Computed values

HSE06 run on wurtz-stannite MgCu2SiSe4 finished: magnetization M = 0.00 μB/atom
r2SCAN+rVV10 run on ordered ScSe0.75S0.25 (R-3m, #166) finished: V/N = 19.5 A^3/atom
HSE06 run on HfAgRbTe3 (P2_1/m, #11) finished: theoretical smallest valence-to-conduction band separation at the same k-point = 0.77 eV
r2SCAN run on CdSiN2 (I-42d, #122) finished: clamped-ion dielectric permittivity ε(∞) = 5.35, lowest optical phonon frequency at Γ = 126 cm⁻¹, maximum zone-center phonon frequency with LO-TO splitting = 1004 cm⁻¹
r2SCAN, Reuss's bound at 300 K run on HfZr7 (P-6m2) finished: bulk modulus in the Reuss approximation at T = 300 K from the r2SCAN meta-GGA = 95.1 GPa
r2SCAN run on SrGeTeO6 (P312, #149) finished: density = 5.25 g/cm3, decomposition energy ΔE_d (compound minus competing phases) = -62 meV per atom, cohesive energy per atom = 4.74 eV per atom
r2SCAN, from the optical spectrum run on Ba3Ru2O9 (R-3c) finished: plasma frequency of the conduction electrons = 0.93 eV
DD-r2SCANH with spin-orbit coupling run on HfMgN2 (R-3m, #166) finished: DD-r²SCANH direct–fundamental gap difference E_g,dir − E_g = 1.21 eV
r2SCAN+U run on CsCuO (Cmcm), (100) surface finished: γ_surf = 0.25 J/m2
GW (G0W0@r2SCAN) run on TiSc2O5 (Cmcm, #63) finished: theoretical bandgap = 5.41 eV
r2SCAN run on ErPdIn (P-62m) (remark: 4f moments left out) finished: magnetization M = 0.00 μB/atom
derived from AMSET without the carriers' screening of phonons (r2SCAN's bands fitted to HSE06's, with spin-orbit coupling), and from the phonons' Boltzmann equation (r2SCAN+rVV10) run on In2Ca5Sb6 (Pbam, #55) finished: maximum n-type thermoelectric figure of merit at 600 K (κ_L scaled from 300 K) = 0.669